crystal, symmetry, method, result
ordered ZrSi0.75Ge0.25, P2/m, PET-OMAD-S (machine-learned potential), shear modulus (Hill average) 53.26 GPa; Young's modulus (Hill average) 138.9 GPa
Zr2Si4C3Ge3, P3m1, PET-OMAD-S (machine-learned potential), shear modulus (Hill average) 27.37 GPa; Young's modulus (Hill average) 75.62 GPa; elastic constant C11 143.6 GPa; elastic constant C12 70.80 GPa; elastic constant C13 97.40 GPa; elastic constant C33 143.4 GPa